Computed values

According to r2SCAN, monoclinic Lu₂La₂N₃F₃ (Pm, No. 6) (-1% biaxial strain in the (001) plane) has a volume of 15.6 Å³/atom.
At the PBEsol level, hexagonal TiC (P6₃/mmc, No. 194) shows a density of states within about 0.2 eV of the Fermi level of 0.123 states/eV per atom.